First-principles data

* triclinic Hg(AsF6)Br (P1, no. 1): r²SCAN+rVV10 (remark: without LO-TO splitting) highest-frequency Γ mode without LO–TO splitting 720 cm-1
* monoclinic Rb3SmP2S8 (P2_1, no. 4): r²SCAN (remark: signs depend on the cell's orientation) second-harmonic generation coefficient d22 -0.94 pm/V, second-harmonic generation coefficient d23 0.59 pm/V, second-harmonic generation coefficient d14 -0.55 pm/V, second-harmonic generation coefficient d16 0.07 pm/V